According to r2SCAN+SOC, mobile electrons in AgLa₃GeS₇ [P6₃, #173] has a maximum power factor per unit relaxation time (PF/τ) at room temperature of 7.5 ×10¹⁰ W/(m K² s), a maximum power factor per unit relaxation time (PF/τ) at 600 K of 16 ×10¹⁰ W/(m K² s) and a maximum power factor per unit relaxation time (PF/τ) at 900 K of 20 ×10¹⁰ W/(m K² s).